Simulation summary

1. Nb2V2C3 (R3m), B substitutional on C (B_C) (site 1 of 3), 1 in 12: r²SCAN substitution energy 0.47 eV